{"formula": "interstitial H in amorphous In-Ga oxide (In:Ga = 2:1)", "case": "180-atom sample no. 3", "xc": "r²SCAN", "remark": "a learned potential made the glass; the activation energy is too high, to judge by measurements", "effective long-range hopping barrier with the deepest site as energy zero, charge +1 [eV]": 1.33}
{"formula": "interstitial H in a non-crystalline In-Ga-Sn mixed oxide (In:Ga:Sn = 4:1:1 by moles of metal)", "case": "realization no. 3 of the 155-atom cell", "xc": "HISS", "remark": "a learned potential made the glass; the activation energy is too high, to judge by measurements on In-Ga-Zn oxides", "effective long-range hopping barrier with the deepest site as energy zero, charge +1 [eV]": 1.41}
{"formula": "a-In-Hf-O (In:Hf = 5:1) containing an H_i defect", "case": "averaged across samples", "xc": "HISS", "remark": "a learned potential made the glass; the activation energy is too high, to judge by measurements on In-Ga-Zn oxides", "effective long-range hopping barrier with the deepest site as energy zero, charge +1 [eV]": 1.49}
{"formula": "a-In-Sn-O (In:Sn = 9:1) containing an H_i defect", "case": "realization no. 2 of the 153-atom cell", "xc": "HISS", "remark": "a learned potential made the glass; the activation energy is too high, to judge by measurements on In-Ga-Zn oxides", "effective long-range hopping barrier with the deepest site as energy zero, charge +1 [eV]": 1.11}
{"formula": "interstitial H in amorphous Ga-Zn oxide (Ga:Zn = 1:1)", "case": "162-atom sample no. 5", "xc": "HSE", "remark": "a learned potential made the glass; the activation energy is too high, to judge by measurements", "effective long-range hopping barrier with the deepest site as energy zero, charge +1 [eV]": 1.02}
{"formula": "oxygen vacancy (V_O) in amorphous indium gallium zinc oxide with In:Ga:Zn = 2:1:2", "case": "realization no. 1 of the 161-atom cell", "xc": "r²SCAN", "remark": "a learned potential made the glass; not checked against measurements; corrected for the glass's own relaxation", "effective long-range hopping barrier with the deepest site as energy zero, charge +2 [eV]": 1.54}
{"formula": "a-In-W-O (In:W = 14:1) containing an H_i defect", "case": "realization no. 2 of the 156-atom cell", "xc": "HISS", "remark": "a learned potential made the glass; the activation energy is too high, to judge by measurements on In-Ga-Zn oxides", "effective long-range hopping barrier with the deepest site as energy zero, charge +1 [eV]": 1.15}
{"formula": "interstitial H in amorphous In-Ga-Zn oxide (In:Ga:Zn = 1:2:1)", "case": "171-atom sample no. 3", "xc": "HISS", "remark": "a learned potential made the glass; the activation energy is too high, to judge by measurements", "effective long-range hopping barrier with the deepest site as energy zero, charge +1 [eV]": 1.28}
{"formula": "interstitial H in a non-crystalline In-Ga-Mg mixed oxide (In:Ga:Mg = 1:1:1 by moles of metal)", "case": "averaged across samples", "xc": "HISS", "remark": "a learned potential made the glass; the activation energy is too high, to judge by measurements on In-Ga-Zn oxides", "effective long-range hopping barrier with the deepest site as energy zero, charge +1 [eV]": 1.54}
{"formula": "interstitial H in amorphous In-Ti oxide (In:Ti = 5:1)", "case": "155-atom sample no. 1", "xc": "DD-PBE0", "remark": "a learned potential made the glass; the activation energy is too high, to judge by measurements on In-Ga-Zn oxides; the highest saddle's energy is only estimated", "effective long-range hopping barrier with the deepest site as energy zero, charge +1 [eV]": 1.48}
{"formula": "interstitial H in amorphous In-Si oxide (In:Si = 14:1)", "case": "152-atom sample no. 2", "xc": "HISS", "remark": "a learned potential made the glass; the activation energy is too high, to judge by measurements on In-Ga-Zn oxides", "effective long-range hopping barrier with the deepest site as energy zero, charge +1 [eV]": 1.33}